Calculated properties

DFT (PBE) gives the (001) surface of pyrite-type PtSb2 (space group Pa-3) (6.5 Å film) a nearest-neighbor distance averaged over all atoms of 2.624 angstrom, a film thickness t from the outermost nuclear positions of 4.601 angstrom and a shortest nearest-neighbor distance of 2.622 angstrom.